FePtGeSi [P2_1, monoclinic] | PBE (remark: doubtful) | B0 99 GPa
ordered Hf0.5Zr0.5O2(001) [P2_1, monoclinic], 10.4 Å slab | PBE (remark: doubtful: it includes the strain energy of another functional's geometry) | surface energy γ 2.16 J/m²
D03 Fe3Ga(110), 4.0 Å slab | PBE | work function 4.48 eV
KBa3Ru2O9 [P6_3/mmc, hexagonal], neutral Ru-site vacancy (V_Ru), 30-atom cell, μi = μi(pure element) | r2SCAN (remark: doubtful: it includes the strain energy of another functional's geometry) | formation energy 9.06 eV
ordered W0.25Mo0.75O3 [Amm2, orthorhombic] | LDA | volume per atom 11.8 Å³/atom
ordered Hf0.2Ti0.8N [C2/m, monoclinic] | PBEsol | density of states within about 0.4 eV of the Fermi energy 0.396 states/eV per atom
Ni3Fe(100) [Pmmn, orthorhombic], 6.0 Å slab | PBEsol | net magnetization 1.19 μB/atom
ordered In0.25Ga0.25Al0.5P [P-42m, tetragonal], neutral Li at an interstitial site (Li_i), 32-atom cell, μi = μi(pure element) | MACE-MPA-0+D3(BJ) (machine-learned potential) | formation energy -0.22 eV
zinc-blende AlP [F-43m], (110) surface, 3.9 Å film | PBEsol | surface energy γ 0.81 J/m²
ordered Hf0.75Zr0.25SiSe0.5S0.5 [I4mm, tetragonal] | PBEsol (remark: doubtful) | Hill shear modulus 87.78 GPa | VRH-averaged elastic modulus E 213.6 GPa | Voigt-Reuss-Hill Poisson ratio ν_VRH 0.217 | longitudinal wave velocity of the polycrystalline aggregate 5.576 km s⁻¹ | polycrystalline transverse sound velocity 3.354 km s⁻¹ | θD^el 429.1 K
PtPdSi2 [Pmn2_1, orthorhombic], neutral Si-site vacancy (V_Si) (site 2 of 2), 32-atom supercell | PBE | density of states within about 0.4 eV of the Fermi energy 0.251 states/eV per atom
ordered In0.75Ga0.25N [Pm, monoclinic], Si substitutional on N (Si_N) (site 4 of 4), 6.25% Si doping | LDA (remark: doubtful: the moment doesn't fit the electron count, so bands are partly filled on this k-mesh) | calculated ε(lowest unoccupied) − ε(highest occupied) 0.000 eV
PbSnSTe(11-20) [R3m, rhombohedral], 4.4 Å slab | HSE06@PBE | VBM depth below vacuum 5.08 eV
hexagonal close-packed Os(10-10), 7.1 Å slab | PBEsol | density of states within about 0.2 eV of the Fermi energy 1.192 states/eV per atom
ordered GaTe0.75S0.25 [P1, triclinic], Zn substitutional on Ga (Zn_Ga) (site 4 of 4), substitution level 1/16 | MACE-MPA-0+D3(BJ) (machine-learned potential) | substitutional energy 0.42 eV
InGa5As2P4 [P1, triclinic] | PBE+D3 | electron effective mass 0.11 m0